{"formula": "monoclinic Y4Ni4Ga", "sg": "C2/m", "xc": "DFT-r2SCAN", "a-axis length [Å]": 9.911, "unit cell dimension b [Å]": 4.056, "lattice constant c [Å]": 9.065, "density [g/cc]": 6.349, "average nearest-neighbour interatomic distance [Å]": 2.633, "cell angle beta (conventional cell) [°]": 108.6}
{"formula": "Li2PdBr6", "sg": "P-31m", "xc": "vdW-DF2", "Hill shear modulus [GPa]": 4.59, "E_VRH [GPa]": 12.50, "elastic constant C11 [GPa]": 36.78, "elastic constant C12 [GPa]": 10.63, "elastic constant C13 [GPa]": 6.43}
{"formula": "tetragonal Sr2CoO2Cl2", "sg": "I4/mmm", "case": "aluminum-on-cobalt substitution, substitution level 1/5", "xc": "HSE12", "remark": "doubtful: the run may have ended in a false, metastable or unconverged electronic or spin state", "N(E) within ~0.4 eV of EF [states/eV per atom]": 0.051}
{"formula": "rhombohedral Ti3NiS6 (11-20) surface", "sg": "R-3", "case": "thickness t = 11.5 Å", "xc": "vdW-DF2", "E_vac − EF [eV]": 5.77}
{"formula": "orthorhombic ZrTiGe2O8 (100) surface", "sg": "Cmm2", "case": "thickness t = 9.6 Å", "xc": "DFT-PBEsol", "ionization potential (IP) [eV]": 7.32}
{"formula": "orthorhombic Ga3AlN2P2", "sg": "Amm2", "case": "mercury-on-aluminum substitution, substitution level 1/4", "xc": "r2SCAN+rVV10", "remark": "doubtful", "net spin magnetic moment per cell [μB]": 0.188, "max. atomic spin moment ms [μB]": 0.025}
{"formula": "Ni3AgSn3", "sg": "Cm", "case": "(010) surface, 10.2 Å film", "xc": "HISS", "E_vac − EF [eV]": 4.58}
{"formula": "Y7Pd2S2", "sg": "Imm2", "case": "(010) surface, 22.3 Å film", "xc": "DFT-PBEsol", "E_vac − EF [eV]": 3.75}
{"formula": "orthorhombic TiMo2Ge6", "sg": "C222", "xc": "DFT-HSE06", "N(E) within ~0.4 eV of EF [states/eV per atom]": 0.247}
{"formula": "tetragonal UBi2 (100) surface", "sg": "P4/nmm", "case": "thickness t = 11.0 Å", "xc": "DFT-PBEsol", "remark": "not the ground state", "N(E) within ~0.2 eV of EF [states/eV per atom]": 2.897, "spin polarisation of the electronic states near the Fermi level [%]": 82.03, "max. atomic spin moment ms [μB]": 2.257}
{"formula": "trigonal BaFeO6I", "sg": "P312", "xc": "DFT-PBEsol", "remark": "not the ground state", "max. atomic spin moment ms [μB]": 3.886}
{"formula": "Hf2ZrS4Se2", "case": "niobium-on-zirconium substitution in a sheet, substitution level 1/4", "xc": "r2SCAN+rVV10", "net spin magnetic moment per cell [μB]": 1, "max. atomic spin moment ms [μB]": 0.588}